First-principles data

thallium gallium fluoride TlGaF₆ [R3̄], +3% biaxial strain in the (0001) plane, other dimensions held | r²SCAN (remark: doubtful) | hole mass (harmonic mean over directions) 2.961 m_e
magnesium molybdenum oxide Mg₂MoO₅ [Cmcm], at 15 GPa | r²SCAN | hole mass (harmonic mean over directions) 1.534 m_e
ordered Ge₀.₆Sn₀.₄Se₀.₄Te₀.₆ [C2/m] | r²SCAN | formation energy -0.12 eV/atom
lanthanum zinc nitride La₃ZnN [P4/mmm] | SCAN+rVV10 | calculated band gap 0.00 eV